Calculated properties

Within DD-PBE0 on HSE06 geometries, the point defect Ag(Sn) in rutile SnO2 (charge -1, spin 1, about D2h symmetry, nucleus: Sn with 6 O at 2.02 to 2.08 Å, 3.19 Å from the atom with the most spin, mean of 2 alike) is found to have a local spin population from Voronoi analysis of -0.001 electrons. Within transition-state theory on HSE06//r2SCAN+rVV10 with r2SCAN+rVV10's prefactor, one Mn adatom on monolayer WS2 stretched biaxially by 1.5% (remark: the same calculation in r2SCAN+rVV10 missed its lab check on barriers; functionals disagree on its spin) is found to have a rate constant k_hop(25 °C) per path, easiest direction of 1.2e+11 s⁻¹. Within r2SCAN+rVV10//rev-vdW-DF2, CH2C(CH2)N on the Al-terminated (100) surface of NiAl (remark: the same calculation in rev-vdW-DF2 missed its lab check) is found to have a ΔE_f (vs. CH4(g), NH3(g), H2(g)) of 0.94 eV. H(i)–C(B) in hexagonal BN (0 charge state, lattice parameters fixed at experimental values) was studied in r2SCAN (remark: such values missed their lab check, which had only other elements), where its mean initial-state B 1s binding energy shift of 2 atoms at 2.6 Å from the defect centre, relative to the pristine crystal equals 0.03 eV, its mean initial-state B 1s binding energy shift of 4 atoms at 2.7 Å from the defect centre, relative to the pristine crystal equals 0.04 eV and its mean initial-state B 1s binding energy shift of 3 atoms at 3.0 Å from the defect centre, relative to the pristine crystal equals 0.07 eV. Within r2SCAN+rVV10//rev-vdW-DF2, the reaction 3 Al(CH3CH(CH2)CH3)3(g) + Ni(CO)4(g) → NiAl3(s) + 9 CH3C(CH2)CH3(g) + 4 CO(g) + 9/2 H2(g) (remark: this method missed its lab check, putting depositions too far uphill) is found to have an electronic reaction energy ΔE_r of 8.35 eV, a Gibbs reaction energy at 200 °C, all gases at 1 bar each of -2.41 eV, a Gibbs reaction energy at 300 °C, all gases at 1 bar each of -4.34 eV and a Gibbs reaction energy at 400 °C, all gases at 1 bar each of -6.27 eV. Within ωB97M-V/C-PCM//B3LYP-D4, the aqueous reaction C2H8O2Si2 (SMILES C[Si]1(C)O[SiH2]O1) + H3PO4 → Si(CH3)2(OSiH2OH)(OP(O)(OH)2) (undissociated molecules at 1 mol/L in pure water, no explicit solvent) (remark: checked against only a few measurements) is found to have a ΔG at 25 °C of -90.7 kJ/mol. Within HSE06 ΔSCF on r2SCAN+rVV10 geometries, a C atom (in C6H18N3Zr; bonded to 3 H and N; C-N 1.47 Å; one of 5 alike) of reacted Zr(NMe2)4 (split into C6H18N3Zr (on O and Zr) and C2H6N (on Zr)) on bare monoclinic ZrO2(-111) (coverage 0.75 per nm²) (remark: not checked against measurements; other products may be lower) is found to have a C 1s core-level binding-energy shift relative to C bonded to 3 H and N in gaseous Zr(NMe2)4, averaged over 8 such atoms of -0.34 eV. Within a collision-limit estimate on ωB97M(2)//PBE0-D3(BJ), the gas-phase reaction TaCpCl4 → TaCl4 + Cp (remark: not checked against measurements) is found to have an upper bound on log10(k∞/s⁻¹) at 200 °C of -12.9, an upper bound on log10(k∞/s⁻¹) at 300 °C of -7.2 and an upper bound on log10(k∞/s⁻¹) at 400 °C of -3.2. Within r2SCAN+rVV10, the reaction I* + H* → HI(g) (recombinative desorption) at neighbouring atoms of two dimers in one row (Si-I and Ge-H) on otherwise saturated H/Si(001)-(2×1) surface (cell area 2.36 nm²) (remark: not checked against measurements) is found to have an E(separated products) − E(initial state) of 2.97 eV. A C atom (in C10H29N5Ta; bonded to 3 H and N; C-N 1.51 Å; one of 2 alike) of reacted Ta(NMe2)5 (split into C8H23N4Ta (on N and Si), H (on N) and C2H6N (on Si)) on bare β-Si3N4(0001) (coverage 0.67 per nm²) was studied in HSE06 ΔSCF on r2SCAN+rVV10 geometries (remark: its lab check passed, but had no case like this; the surface is metastable, as it has a lower form; other products may be lower), where its C 1s BE (vs. E_vac of the adsorbate-free surface, one-point calibration to experiment) equals 290.39 eV. Within RPBE on r2SCAN geometries, the point defect Bi(Ti) in TiSi2 in Cmcm (remark: not checked against measurements) is found to have a Bi impurity formation energy, referenced to bulk Bi and bulk Ti of 6.76 eV. A surface Co atom (bonded to 9 Co, and to Si of the adsorbate; level with the adsorbate-free surface's top heavy atom; one of 3 alike) beside the adsorbed product of the step SiHMe3 → SiMe3* + H* on bare Co(0001) (coverage 1.19 per nm²) was studied in r2SCAN+rVV10 (remark: the product may have lower forms), where its minimum Co–Co bond length equals 2.42 Å, its largest bonded Co–Co distance equals 2.48 Å and its Co(surface)-Si(adsorbate) bond distance equals 2.56 Å. The In primary knock-on atom (PKA) in InP in F-43m (144-atom cell, T = 0 K, struck atom bound to 4 P atoms, initial momentum tilted about 3° from [-1-1-1] and 68° from the direction of a bonding partner, P atom 4.4 Å forward along the recoil axis at a lateral offset of 2.2 Å) was studied in r2SCAN molecular dynamics, where its maximum kinetic energy of any atom other than the PKA at a recoil energy of 6.91 eV equals 1.3 eV, its maximum kinetic energy of any atom other than the PKA at a recoil energy of 8.29 eV equals 1.7 eV and its maximum kinetic energy of any atom other than the PKA at a recoil energy of 11.9 eV equals 0.7 eV. Within PBEsol, wurtzite GaN with Sr on 8.33% of the cation sites and Hf on 8.33% of the cation sites (stress-free, one quasi-random Ga40Sr4Hf4N48 cell, uniform polarization reversal through the layered hexagonal structure) (remark: the same calculation in r2SCAN+rVV10 missed its lab check; real films switch at far lower fields) is found to have a forward-switching intrinsic E_c, from the steepest gradient of the energy–polarization path of 32.7 MV/cm and a backward-switching intrinsic E_c, from the steepest gradient of the energy–polarization path of 29.4 MV/cm. An H atom (neighbours Ga at 1.64 Å (which has 4 O), Ga at 1.73 Å (4 O); nearest O at 2.33 and 2.53 Å) at an O vacancy holding one H (charge -1; as H on metal; the missing O was bonded to 3 Ga; nearest metals Ga at 1.5 Å, Ga at 2.0 Å, Zn at 2.7 Å, Ga at 2.8 Å and Zn at 3.4 Å) in amorphous Ga-Zn oxide (Ga:Zn = 2:1) was studied in r2SCAN (remark: such values missed their lab check, which had only other elements; a learned potential made the glass; metals trap two of the electrons), where its nuclear quadrupole coupling constant C_Q of ²H equals 0.081 MHz and its quadrupole asymmetry parameter η equals 0.28. The etch step *Ga + *OH + HCl(g) + H2O(g) → *Ga-Cl + H2O(g) + H2O(g) (HCl turning OH into H2O, with H2O as the proton's relay) on GaAs(110), with one OH on each top Ga and one H on each top As (1.35 nm² cell) was studied in r2SCAN+rVV10 (remark: the saddle covers only a later part of the step; the saddle may be that of another motion; the surface is metastable, as it has a lower form), where its r(Ga-Cl) at the TS, bond formed equals 3.61 Å, its O-H distance at the transition state (a bond that the reaction forms, shorter of two) equals 1.04 Å, its O-H distance at the transition state (a bond that the reaction forms, longer of two) equals 1.56 Å, its Cl-H separation at the saddle point (bond broken in the reaction) equals 1.87 Å, its O-H separation at the saddle point (bond broken in the reaction) equals 1.03 Å and its O-Ga separation at the saddle point (bond broken in the reaction) equals 1.86 Å.